DFT results

trigonal Ba<sub>3</sub>Ga<sub>3</sub>VSi<sub>2</sub>O<sub>14</sub> in P321
functional: GGA-PBEsol
crystal density: 5.03 g/cm3
E<sub>compound</sub> − E<sub>competing</sub> phases: 47 meV/atom

orthorhombic RbGaO<sub>2</sub> in Pbca, N-for-O substitution (N<sub>O</sub>)
functional: the study of a defect (r²SCAN, along one configuration coordinate)
HR factor of the defect: 16.4

hexagonal Al<sub>2</sub>(CO<sub>3</sub>)<sub>3</sub> in P6<sub>3</sub>/m
functional: r²SCAN
r2SCAN electronic dielectric constant: 2.26

orthorhombic Mg<sub>6</sub>GeO<sub>8</sub> in Cmmm, (0 1 0) face
functional: r²SCAN
surface energy σ: 1.10 J/m^2

Ba4Pt6O19 in I23
functional: r²SCAN
shear modulus: 53 GPa
Young's modulus: 137 GPa

tetragonal LiCd<sub>15</sub>Ge<sub>15</sub>BiAs<sub>32</sub> in P-4
functional: HSEsol
V/N: 24.8 Å^3/atom

orthorhombic Cu<sub>3</sub>TaSe<sub>2</sub>S<sub>2</sub> in Cmm2, As-for-Se substitution (As<sub>Se</sub>)
functional: the study of a defect (r²SCAN, against HSE06's band edges)
energy of formation of the defect with the Fermi energy at the gap centre, in the growth limit that favours it: 0.74 eV

tetragonal Rb<sub>2</sub>CdSiTe<sub>4</sub> in I-42m
functional: r²SCAN
formation energy: -0.76 eV atom⁻¹